Formula & Symmetry & System & Functional & Work function φ [eV] \\
\hline
Ti5MoMn6 & Immm & (001) surface, 18.7 Å film & DFT (PBEsol) & 4.65 \\